Computed values

orthorhombic Mn₃Ru₂CoAs₃ [Amm2, no. 38], (010)-oriented surface, 16.5 Å thick | GGA-PBEsol | surface energy γ: 1.90 J/m^2
orthorhombic Ca₈Mg₃Zn₃ [Amm2, no. 38] | GGA-PBEsol | atomic volume: 29.1 Å3/atom
rhombohedral Au₉In₃Bi₂Sb [R3, no. 146] | SevenNet-l3i5 (machine-learned potential) (remark: doubtful: the cell and its end members may not have kept one structure) | excess enthalpy over a mechanical mixture of P3m1 Au₃InBi and P3m1 Au₃InSb: -2.665 meV per atom
monoclinic Y₈C₄Bi [C2/m, no. 12], neutral C vacancy defect (VC) (site 1 of 2), 26-site supercell | r²SCAN | D(E) averaged from about 0.4 eV below to about 0.4 eV above E_F: 0.769 states/eV per atom
tetragonal Y₂Pt₂In [P4/mbm, no. 127], (100)-oriented surface, 3.8 Å thick | PET-MAD-S 1.6 (machine-learned potential) | surface energy γ: 1.40 J/m^2
hexagonal SrAu₂In [P6₃/mmc, no. 194], neutral H interstitial defect (Hᵢ), 32-site supercell | r²SCAN | D(E) averaged from about 0.4 eV below to about 0.4 eV above E_F: 0.413 states/eV per atom
tetragonal Li₂VGeO₅ [P4/nmm, no. 129], Mg at the Li position (Mg_Li), x_Mg = 12.5% | HSE | computed HOMO-LUMO energy gap ΔE_HL: 0.048 eV | total magnetization of the cell: 5 μ_B | largest local magnetic moment (spin contribution): 1.156 μ_B
ScIn2GaN4 [C2/m], (010) surface, 6.4 Å film | r²SCAN | mean nearest-neighbor separation: 2.026 Å | slab thickness between the outermost nuclei: 5.503 Å | separation of the closest pair of atoms: 1.878 Å
tetragonal YZr₄N₄ [I4/m, no. 87] | WC (remark: doubtful: it includes the strain energy of another functional's geometry) | heat of formation: -1.95 eV/atom
orthorhombic YRhPtSi₂ [Cmme, no. 67], Lu at the Y position (LuY), site fraction 1/6 | r2SCAN+SOC | substitution energy: 0.37 eV
monoclinic Au₄Cu₅Zn [C2/m, no. 12], (110)-oriented surface, 11.2 Å thick | r²SCAN | WF: 4.72 eV
rhombohedral Ga₃B₂P₃Sb₂ [R3m, no. 160] | MACE-MPA-0 (machine-learned potential) | heat of formation: 0.02 eV/atom
tetragonal LaRuAsO [P4/nmm, no. 129], Zr at the La position (ZrLa), x_Zr = 12.5% | r²SCAN | D(E) averaged from about 0.4 eV below to about 0.4 eV above E_F: 0.235 states/eV per atom
orthorhombic Al₇P₃As₃Sb [Imm2, no. 44] | HSE | computed widest gap in the density of states around E_F: 1.477 eV | computed HOMO-LUMO energy gap ΔE_HL: 1.477 eV
monoclinic FeCoB₂ [P2₁/c, no. 14] | GGA-PBEsol | total magnetic moment per atom: 0.24 μB per atom
rhombohedral LiFeO₃ [R3̄, no. 148], neutral H interstitial defect (Hᵢ), 40-site supercell | GGA-PBEsol | computed widest gap in the density of states around E_F: 0.687 eV | computed HOMO-LUMO energy gap ΔE_HL: 0.000 eV